First-principles data

Y₃NiIn₃Ga₂ in P-62m was studied in r2SCAN meta-GGA, where its E_f equals -0.70 eV/atom.
NaAg₂PSe₄ in I-42m was studied in HSE06 hybrid DFT, where its calculated energy gap equals 1.40 eV.
Within r2SCAN meta-GGA, LaAu2Ge in P63/mmc is found to have an atomic volume of 22.6 Å^3/atom.
YScMn₂Si₂ in P4mm was studied in r2SCAN meta-GGA, where its magnetic moment equals 0.00 μB/atom.
Within r2SCAN meta-GGA, NbCoRuAl in F-43m is found to have a volume-normalized absorption cross section of a small nanosphere in water (400–700 nm) of 6.0 μm²/μm³ and a volume-normalized absorption cross section of a small nanosphere in water (700–1350 nm) of 3.3 μm²/μm³.
Within r2SCAN+rVV10, CsKSnF₄ in I4mm is found to have a calculated minimum direct band gap with spin-orbit coupling of 4.23 eV.
LaCo₄Ge₄ in I4/m was studied in r2SCAN meta-GGA, where its E_f equals -0.26 eV/atom.
Within r2SCAN+U, NiP₂O₇ in R-3 is found to have a Bader partial charge averaged over Ni sites of 1.71 e, a Bader partial charge averaged over P sites of 3.89 e and a Bader partial charge averaged over O sites of -1.36 e.
Within r2SCAN+rVV10, C24H16Cu4N30 in P-1 is found to have a calculated energy gap of 0.82 eV.
Mg₃Pd₂Cu in P4/mmm was studied in r2SCAN meta-GGA, where its DOS at the Fermi level equals 0.34 per eV per atom.
Within r2SCAN+U, zinc manganite (ZnMn₂O₄) in I4₁/a is found to have a mean Mn spin magnetic moment including the spin polarization it induces of 4 μ_B.
cesium manganese bromide (CsMnBr₃) in R-3m was studied in r2SCAN+U+rVV10, where its electron DOS mass m_de equals 1.1 m_e, its effective density of states at the conduction band edge at room temperature equals 2.9e+19 cm⁻³, its splitting between the lowest CB and the next like-spin CB equals 0.01 eV, its hole eff. mass equals 4.6 m_e, its hole DOS mass m_dh equals 8.7 m_e and its N_V (300 K) equals 6.4e+20 cm⁻³.
Within r2SCAN meta-GGA, ZrVB₄ in P6/mmm is found to have a volume-normalized absorption cross section of a small nanosphere in water (400–700 nm) of 17 μm²/μm³ and a volume-normalized absorption cross section of a small nanosphere in water (700–1350 nm) of 4.9 μm²/μm³.
Within r2SCAN meta-GGA, IrTeSe2 in P1 is found to have a DOS at the Fermi level of 0.033 per eV per atom.
Li3CeNp2Se6 in C2/m was studied in r2SCAN meta-GGA, where its energy above the convex hull equals 6 meV atom⁻¹, its cohesive energy equals 4.53 eV/atom, its ρ equals 6.14 g/cc and its formation energy E_f calculated with spin–orbit coupling (SOC) equals -1.776 eV/atom.
Within r2SCAN meta-GGA, U₃Pd₃Sb₄ in I-43d is found to have an electron effective mass m* of 9.80 m_e.
SrB₂S₄ in P2₁/c was studied in r2SCAN meta-GGA, where its Bader volume averaged over Sr sites equals 19.4 Å^3, its Bader volume averaged over B sites equals 3.6 Å^3 and its Bader volume averaged over S sites equals 26.6 Å^3.
ordered CaSn₀.₅Ge₀.₅ in P2₁/m was studied in r2SCAN meta-GGA, where its electric field gradient V_zz at Sn equals -19.8 ×10²¹ V/m², its asymmetry parameter η of the Sn EFG tensor equals 0.61, its electric field gradient V_zz at Ge equals -10.2 ×10²¹ V/m², its asymmetry parameter η of the Ge EFG tensor equals 0.27, its magnitude of the Ge quadrupole coupling constant equals 48.5 MHz and its highest Ge NQR frequency equals 8.04 MHz.
In the lab, InF3 (R-3c) shows a band gap of 8.2 eV. Within r2SCAN meta-GGA, indium fluoride (InF₃) in Pnma is found to have a calculated direct band gap of 5.16 eV.
Within r2SCAN meta-GGA, NaMoO₃(IO₃) in P2₁ is found to have a Bader volume averaged over Na sites of 8.7 Å^3, a Bader volume averaged over Mo sites of 9.1 Å^3, a Bader volume averaged over I sites of 19.1 Å^3 and a Bader volume averaged over O sites of 16.2 Å^3.
SrScRuO6 in P312 was studied in r2SCAN meta-GGA, where its magnitude of the Sc quadrupole coupling constant equals 5.68 MHz, its highest Sc NQR frequency equals 1.22 MHz, its electric field gradient V_zz at Ru equals -0.44 ×10²¹ V/m², its asymmetry parameter η of the Ru EFG tensor equals 0.00, its magnitude of the Ru quadrupole coupling constant equals 4.92 MHz and its highest Ru NQR frequency equals 1.48 MHz.
Within HSE06 hybrid DFT, PmGd₂N₃ in P-3m1 (remark: 4f levels left out) is found to have a calculated direct band gap of 0.56 eV.
Within r2SCAN meta-GGA, Y₄Ga₃Si in Pmm2 is found to have a Ga–Si nearest-neighbor distance of 2.55 Å, a shortest Ga–Ga bond length of 2.58 Å, an Y–Ga nearest-neighbor distance of 3.03 Å and an Y–Si nearest-neighbor distance of 3.03 Å.
Sc6Si2SeS3 in C2/m was studied in r2SCAN meta-GGA, where its Bader partial charge averaged over Sc sites equals 1.63 e, its Bader partial charge averaged over Si sites equals -1.88 e, its Bader partial charge averaged over Se sites equals -1.43 e and its Bader partial charge averaged over S sites equals -1.52 e.
Within r2SCAN+U, A-site-ordered perovskite BiCu₃Mn₄O₁₂ is found to have a modulus of rigidity (G) of 103 GPa, a modulus of elasticity of 266 GPa, a Poisson ratio (ν) of 0.29, a ρ of 6.93 g/cc, a K of 214 GPa and a universal anisotropy index A^U of 0.01.
Within r2SCAN meta-GGA, CaMg30NbO32 in P4/mmm is found to have an effective mass of electrons in the (001) plane of 0.37 m_e and an effective mass of electrons along the crystallographic c axis of 0.38 m_e.
Within r2SCAN meta-GGA, Nb₃VMo₈ in Immm is found to have an orbital-resolved DOS at E_F for Nb 4d (eV⁻¹ per Nb atom) of 0.38, an orbital-resolved DOS at E_F for V 3d (eV⁻¹ per V atom) of 0.70 and an orbital-resolved DOS at E_F for Mo 4d (eV⁻¹ per Mo atom) of 0.35.
CaLaAl in P6₃/mmc was studied in r2SCAN meta-GGA, where its Bader volume averaged over Ca sites equals 17.0 Å^3, its Bader volume averaged over La sites equals 29.3 Å^3 and its Bader volume averaged over Al sites equals 44.4 Å^3.
W₂MoTe₂Se₄ in P3m1 was studied in r2SCAN+rVV10, where its Bader partial charge averaged over W sites equals 1.19 e, its Bader partial charge averaged over Mo sites equals 0.62 e, its Bader partial charge averaged over Te sites equals -0.30 e and its Bader partial charge averaged over Se sites equals -0.60 e.
LaGeSb in Cmcm was studied in r2SCAN+rVV10, where its bulk modulus B equals 69 GPa.
Within r2SCAN+rVV10, Nd[B(OH)4](SO4)·2H2O in P21/m is found to have a H–O nearest-neighbor distance of 0.97 Å, a B–O nearest-neighbor distance of 1.46 Å, a S–O nearest-neighbor distance of 1.46 Å and a Nd–O nearest-neighbor distance of 2.41 Å.
MnIrPdAl in I-4m2 was studied in r2SCAN meta-GGA, where its L* value equals 81, its color coordinate a* equals 0.00, its yellowness (b*) equals 2 and its C* value in CIELAB color space equals 2.